When the initial uptake of B2H6 with no inhibitor on bare Si(100), with buckled dimers (p(2×2)) versus dried amorphous SiO2, with strained, exposed Si and 1.4 free OH per nm² (precursor pressure at the surface 10 Pa) is calculated with transition-state theory on HSE06-D3(BJ)//r²SCAN+rVV10 (no better than guessing on published processes) (remark: r2SCAN+rVV10 missed its lab check on sticking probabilities; first steps on ideal surfaces, not a film's selectivity; one patch of a glass that a learned potential made; the limits are for a further step that takes 1 s or no time; the slab has a lower form; this approach missed its lab check on selectivity; uptake on bare Si may be too low), the lower limit of log10 of the uptake rate on bare Si over that on dried SiO2 (400 °C) is 3.3, the lower limit of log10 of the uptake rate on bare Si over that on dried SiO2 (500 °C) is 0.8, the lower limit of log10 of the uptake rate on bare Si over that on dried SiO2 (600 °C) is -0.7, the upper limit of log10 of the uptake rate on bare Si over that on dried SiO2 (400 °C) is 4.7, the upper limit of log10 of the uptake rate on bare Si over that on dried SiO2 (500 °C) is 5.7 and the upper limit of log10 of the uptake rate on bare Si over that on dried SiO2 (600 °C) is 6.4.